## two-atom system of uncharged Li and Cd in free space, lowest state found, referenced to the free atoms
scalar-relativistic PBE0 results
remark: not checked against measurements
interatomic potential energy U(r) at r = 2.4 Å: 0.096 eV
interatomic potential energy U(r) at r = 2.6 Å: -0.088 eV

## two-atom system of uncharged Cl and Cd in free space, lowest state found, referenced to the free atoms
scalar-relativistic r2SCAN results
remark: not checked against measurements
interatomic potential energy U(r) at r = 1.3 Å: 33.70 eV
interatomic potential energy U(r) at r = 1.4 Å: 21.70 eV
interatomic potential energy U(r) at r = 1.5 Å: 13.47 eV
interatomic potential energy U(r) at r = 1.6 Å: 7.856 eV
interatomic potential energy U(r) at r = 1.8 Å: 1.545 eV
interatomic potential energy U(r) at r = 2 Å: -1.116 eV

## two-atom system of uncharged Nb and Ta in free space, lowest state found, referenced to the free atoms
scalar-relativistic ωB97M-V results
remark: not checked against measurements
interatomic potential energy U(r) at r = 0.8 Å: 595.6 eV
interatomic potential energy U(r) at r = 0.9 Å: 354.2 eV
interatomic potential energy U(r) at r = 1 Å: 211.9 eV

## two-atom system of uncharged Cl and Sb in free space, lowest state found, referenced to the free atoms
scalar-relativistic ωB97M-V results
remark: not checked against measurements
interatomic potential energy U(r) at r = 2 Å: -1.838 eV
interatomic potential energy U(r) at r = 2.2 Å: -3.042 eV